Simulation summary

LDA run on Fe2S3N (No. 6) (remark: doubtful: it includes the strain energy of another functional's geometry) finished: ΔE_mix vs. Pnnm FeN2 and Pnnm FeS2 = 227.8 meV atom⁻¹
LDA run on FeSN (No. 31) (remark: doubtful: it includes the strain energy of another functional's geometry) finished: ΔE_mix vs. Pnnm FeN2 and Pnnm FeS2 = 158.8 meV atom⁻¹